ωB97M-V/SMD//B3LYP-D4 with no outer waters predicts that the aqueous equilibrium [Sn(OH)4(H2O)2] + C6H6O2 ⇌ [Sn(C6H4O2)(OH)2(H2O)2] + 2 H2O (ligand, in any protonation state: catecholate) (remark: not checked against measurements, and ωB97M-V/SMD's mean absolute error on binding constants is 8.1 log units) has a logarithmic equilibrium constant log K at 25 °C of 4.7 and a standard Gibbs free energy of reaction at 25 °C of -27.1 kJ/mol. PBE0-D3(BJ)/SMD//B3LYP-D4 with no outer waters gives ligand exchange between [SiO(C₆H₄O₂)(OH)₂]²⁻ and C₆H₆O₂ in water (yielding [Si(C₆H₄O₂)₂(OH)₂]²⁻ + H₂O) (ligand, in any protonation state: catecholate) (remark: not checked against measurements, and ωB97M-V/SMD's mean absolute error on binding constants is 8.1 log units) a logarithmic equilibrium constant log K at 25 °C of 10.2. r2SCAN-D4/SMD//B3LYP-D4 with 12 explicit outer waters predicts that the reaction of [SnCl₃(OH)₃]²⁻ with Cl⁻ and H⁺ in water to give [SnCl₄(OH)₂]²⁻ and H₂O (remark: not checked against measurements, and ωB97M-V/SMD's mean absolute error on binding constants is 1.8 log units) has a logarithmic equilibrium constant log K at 25 °C of -1.1. ωB97M-V/C-PCM//B3LYP-D4 with no outer waters gives [Hf(OH)₂(H₂O)₆]²⁺ + C₆H₈O₇ = [Hf(C₆H₆O₇)(H₂O)₅]²⁺ + 3 H₂O (aqueous) (ligand, in any protonation state: citrate) (remark: not checked against measurements, and ωB97M-V/SMD's mean absolute error on binding constants is 8.1 log units) a logarithmic equilibrium constant log K at 25 °C of 7.9. PBE0-D3(BJ)/SMD//B3LYP-D4 with no outer waters gives the aqueous equilibrium [Ti(OH)4(H2O)2] + C3H6O3 ⇌ [Ti(C3H4O3)(OH)2(H2O)2] + 2 H2O (ligand, in any protonation state: L-lactate) (remark: not checked against measurements, and ωB97M-V/SMD's mean absolute error on binding constants is 8.1 log units) a logarithmic equilibrium constant log K at 25 °C of 9.5. ωB97M-V/SMD//B3LYP-D4 with no outer waters and a literature proton hydration energy gives the aqueous equilibrium [MoO3Cl]⁻ + Cl⁻ + H2O + H⁺ ⇌ [MoO2Cl2(OH)(H2O)]⁻ (remark: not checked against measurements, and ωB97M-V/SMD's mean absolute error on binding constants is 8.1 log units) a logarithmic equilibrium constant log K at 25 °C of 0.1 and a standard Gibbs free energy of reaction at 25 °C of -0.3 kJ/mol. ωB97M-V/SMD//B3LYP-D4 with 12 explicit outer waters gives the aqueous-phase complexation reaction Zr(OH)₄(H₂O)₂ + C₃H₇NO₂ ⇌ Zr(C₃H₆NO₂)(OH)₃(H₂O) + 2 H₂O (ligand, in any protonation state: L-alaninate) (remark: not checked against measurements, and ωB97M-V/SMD's mean absolute error on binding constants is 1.8 log units) a logarithmic equilibrium constant log K at 25 °C of 2.3 and a standard Gibbs free energy of reaction at 25 °C of -13.2 kJ/mol. ωB97M-V/SMD//B3LYP-D4 with 12 explicit outer waters gives the addition of neutral C₂H₄O₂ to [Hf(OH)₄(H₂O)₂] yielding [Hf(C₂H₃O₂)(OH)₃(H₂O)₃] in aqueous medium (ligand, in any protonation state: acetate) (remark: not checked against measurements, and ωB97M-V/SMD's mean absolute error on binding constants is 1.8 log units) a logarithmic equilibrium constant log K at 25 °C of 4.9 and a standard Gibbs free energy of reaction at 25 °C of -27.7 kJ/mol. ωB97M-V/C-PCM//B3LYP-D4 with no outer waters predicts that the aqueous equilibrium [MoO3(OH)]⁻ + C3H6O3 ⇌ [MoO2(C3H4O3)(OH)(H2O)]⁻ (ligand, in any protonation state: L-lactate) (remark: not checked against measurements, and ωB97M-V/SMD's mean absolute error on binding constants is 8.1 log units) has a logarithmic equilibrium constant log K at 25 °C of 3.4. ωB97M-V/C-PCM//B3LYP-D4 with no outer waters and a literature proton hydration energy gives the aqueous conversion of Sn(OH)₄(H₂O)₂, NO₃⁻ and H⁺ into Sn(NO₃)(OH)₃(H₂O)₂ plus H₂O (ligand, in any protonation state: nitrate) (remark: not checked against measurements, and ωB97M-V/SMD's mean absolute error on binding constants is 8.1 log units) a logarithmic equilibrium constant log K at 25 °C of 0.3. ωB97M-V/SMD//B3LYP-D4 with 12 explicit outer waters plus a DLPNO-CCSD(T) correction found without them gives the reaction [WO₂(OH)₂(H₂O)₂] + H₄SiO₄ ⇌ [WO₂(H₃SiO₄)(OH)(H₂O)₂] + H₂O in aqueous solution (ligand, in any protonation state: silicate) (remark: not checked against measurements, and ωB97M-V/SMD's mean absolute error on binding constants is 1.8 log units) a logarithmic equilibrium constant log K at 25 °C of 0.8. PBE0-D3(BJ)/SMD//B3LYP-D4 with 12 explicit outer waters predicts that the aqueous equilibrium [Ti(OH)4(H2O)2] + C4H6O5 ⇌ [Ti(C4H3O5)(OH)(H2O)2] + 3 H2O (ligand, in any protonation state: L-malate) (remark: not checked against measurements, and ωB97M-V/SMD's mean absolute error on binding constants is 1.8 log units) has a logarithmic equilibrium constant log K at 25 °C of 12.0. r2SCAN-D4/SMD//B3LYP-D4 with no outer waters gives ligand exchange between [Hf(O₂)(OH)₄(H₂O)]²⁻ and H₂O₂ in water (yielding [Hf(HO₂)(O₂)(OH)₃(H₂O)]²⁻ + H₂O) (ligand, in any protonation state: peroxide) (remark: not checked against measurements, and ωB97M-V/SMD's mean absolute error on binding constants is 8.1 log units) a logarithmic equilibrium constant log K at 25 °C of 3.7. r2SCAN-D4/SMD//B3LYP-D4 with 12 explicit outer waters gives the aqueous equilibrium [MoO3(C2H3O2)(H2O)]⁻ + C2H4O2 ⇌ [MoO3(C2H3O2)(C2H4O2)]⁻ + H2O (ligand, in any protonation state: acetate) (remark: not checked against measurements, and ωB97M-V/SMD's mean absolute error on binding constants is 1.8 log units) a logarithmic equilibrium constant log K at 25 °C of -0.7. ωB97M-V/SMD//B3LYP-D4 with 12 explicit outer waters gives the aqueous equilibrium [Sn(HO2)2(OH)4]²⁻ + H2O2 ⇌ [Sn(HO2)3(OH)3]²⁻ + H2O (ligand, in any protonation state: peroxide) (remark: not checked against measurements, and ωB97M-V/SMD's mean absolute error on binding constants is 1.8 log units) a logarithmic equilibrium constant log K at 25 °C of 1.9 and a standard Gibbs free energy of reaction at 25 °C of -11.0 kJ/mol. PBE0-D3(BJ)/SMD//B3LYP-D4 with 12 explicit outer waters gives the reaction [RuF(OH)(H₂O)₄]²⁺ + HF ⇌ [RuF₂(H₂O)₄]²⁺ + H₂O in aqueous solution (remark: not checked against measurements, and ωB97M-V/SMD's mean absolute error on binding constants is 1.8 log units; a structure keeps a stray imaginary mode) a logarithmic equilibrium constant log K at 25 °C of -1.3. r2SCAN-D4/SMD//B3LYP-D4 with 12 explicit outer waters gives the reaction of [TeOF₂(OH)₃]⁻ with HF in water to give [TeOF₃(OH)₂]⁻ and H₂O (remark: not checked against measurements, and ωB97M-V/SMD's mean absolute error on binding constants is 1.8 log units) a logarithmic equilibrium constant log K at 25 °C of 2.4. PBE0-D3(BJ)/SMD//B3LYP-D4 with no outer waters gives the reaction [GeF₂(OH)₂(H₂O)₂] + HF ⇌ [GeF₃(OH)(H₂O)₂] + H₂O in aqueous solution (remark: not checked against measurements, and ωB97M-V/SMD's mean absolute error on binding constants is 8.1 log units) a logarithmic equilibrium constant log K at 25 °C of 6.2. ωB97M-V/C-PCM//B3LYP-D4 with no outer waters and a literature proton hydration energy predicts that the aqueous equilibrium [Hf(OH)4(H2O)2] + Cl⁻ + H⁺ ⇌ [HfCl(OH)3(H2O)2] + H2O (remark: not checked against measurements, and ωB97M-V/SMD's mean absolute error on binding constants is 8.1 log units) has a logarithmic equilibrium constant log K at 25 °C of 6.5. r2SCAN-D4/SMD//B3LYP-D4 with 12 explicit outer waters predicts that the aqueous equilibrium [SbF2(OH)4]⁻ + HF ⇌ [SbF3(OH)3]⁻ + H2O (remark: not checked against measurements, and ωB97M-V/SMD's mean absolute error on binding constants is 1.8 log units) has a logarithmic equilibrium constant log K at 25 °C of 2.3. ωB97M-V/SMD//B3LYP-D4 with 12 explicit outer waters predicts that the aqueous equilibrium [GeCl3(OH)] + Cl⁻ + H⁺ ⇌ [GeCl4(H2O)] (remark: not checked against measurements, and ωB97M-V/SMD's mean absolute error on binding constants is 1.8 log units; a structure keeps a stray imaginary mode; a species often fell apart among outer waters) has a logarithmic equilibrium constant log K at 25 °C of -5.7 and a standard Gibbs free energy of reaction at 25 °C of 32.4 kJ/mol. ωB97M-V/SMD//B3LYP-D4 with no outer waters gives the addition of neutral HF to [NbF₄(OH)(H₂O)] yielding [NbF₅(H₂O)₂] in aqueous medium (remark: not checked against measurements, and ωB97M-V/SMD's mean absolute error on binding constants is 8.1 log units) a logarithmic equilibrium constant log K at 25 °C of 1.8 and a standard Gibbs free energy of reaction at 25 °C of -10.0 kJ/mol. ωB97M-V/C-PCM//B3LYP-D4 with no outer waters gives the aqueous equilibrium [Si(C2HO4)(OH)3(H2O)] + C2H2O4 ⇌ [Si(C2O4)2(H2O)2] + 2 H2O (ligand, in any protonation state: oxalate) (remark: not checked against measurements, and ωB97M-V/SMD's mean absolute error on binding constants is 8.1 log units) a logarithmic equilibrium constant log K at 25 °C of -1.0. r2SCAN-D4/SMD//B3LYP-D4 with no outer waters predicts that the aqueous equilibrium [HfF3(OH)(H2O)2] + HF ⇌ [HfF4(H2O)2] + H2O (remark: not checked against measurements, and ωB97M-V/SMD's mean absolute error on binding constants is 8.1 log units) has a logarithmic equilibrium constant log K at 25 °C of 10.7. LC-ωPBE-D3(BJ)/SMD//B3LYP-D4 with no outer waters gives the reaction [VO₂(H₂O)₄]⁺ + C₂H₅NO₂ ⇌ [VO(C₂H₅NO₂)(OH)₂(H₂O)₂]⁺ + H₂O in aqueous solution (ligand, in any protonation state: glycinate) (remark: not checked against measurements, and ωB97M-V/SMD's mean absolute error on binding constants is 8.1 log units) a logarithmic equilibrium constant log K at 25 °C of 5.0. ωB97M-V/SMD//B3LYP-D4 with 12 explicit outer waters predicts that the aqueous equilibrium [Ti(OH)4(H2O)2] + H4SiO4 ⇌ [Ti(H3SiO4)(OH)3(H2O)2] + H2O (ligand, in any protonation state: silicate) (remark: not checked against measurements, and ωB97M-V/SMD's mean absolute error on binding constants is 1.8 log units) has a logarithmic equilibrium constant log K at 25 °C of 2.9 and a standard Gibbs free energy of reaction at 25 °C of -16.7 kJ/mol. LC-ωPBE-D3(BJ)/SMD//B3LYP-D4 with no outer waters predicts that the reaction of [Si(C₂H₃O₂)(OH)₄]⁻ with C₂H₄O₂ in water to give [Si(C₂H₃O₂)₂(OH)₃]⁻ and H₂O (ligand, in any protonation state: acetate) (remark: not checked against measurements, and ωB97M-V/SMD's mean absolute error on binding constants is 8.1 log units) has a logarithmic equilibrium constant log K at 25 °C of 1.3. LC-ωPBE-D3(BJ)/SMD//B3LYP-D4 with no outer waters predicts that the reaction [CrO₂F(OH)] + HF ⇌ [CrO₂F₂] + H₂O in aqueous solution (remark: not checked against measurements, and ωB97M-V/SMD's mean absolute error on binding constants is 8.1 log units) has a logarithmic equilibrium constant log K at 25 °C of -1.0. r2SCAN-D4/SMD//B3LYP-D4 with 12 explicit outer waters gives the aqueous-phase complexation reaction WO₂(OH)₂(H₂O)₂ + C₃H₆O₃ ⇌ WO(C₃H₄O₃)(OH)₂(H₂O) + 2 H₂O (ligand, in any protonation state: L-lactate) (remark: not checked against measurements, and ωB97M-V/SMD's mean absolute error on binding constants is 1.8 log units) a logarithmic equilibrium constant log K at 25 °C of 2.8. ωB97M-V/C-PCM//B3LYP-D4 with no outer waters gives the aqueous-phase complexation reaction Ti(OH)₄(H₂O)₂ + C₉H₇NO ⇌ Ti(C₉H₆NO)(OH)₃(H₂O) + 2 H₂O (ligand, in any protonation state: 8-hydroxyquinolinate) (remark: not checked against measurements, and ωB97M-V/SMD's mean absolute error on binding constants is 8.1 log units) a logarithmic equilibrium constant log K at 25 °C of 9.3. ωB97M-V/SMD//B3LYP-D4 with no outer waters and a literature proton hydration energy predicts that the reaction of [PtCl₄(OH)₂]²⁻ with Cl⁻ and H⁺ in water to give [PtCl₅(OH)]²⁻ and H₂O (remark: not checked against measurements, and ωB97M-V/SMD's mean absolute error on binding constants is 8.1 log units) has a logarithmic equilibrium constant log K at 25 °C of 11.4 and a standard Gibbs free energy of reaction at 25 °C of -65.3 kJ/mol. PBE0-D3(BJ)/SMD//B3LYP-D4 with no outer waters predicts that the reaction [Si(OH)₄] + C₃H₄O₄ ⇌ [Si(C₃H₃O₄)(OH)₃] + H₂O in aqueous solution (ligand, in any protonation state: malonate) (remark: not checked against measurements, and ωB97M-V/SMD's mean absolute error on binding constants is 8.1 log units) has a logarithmic equilibrium constant log K at 25 °C of -4.5.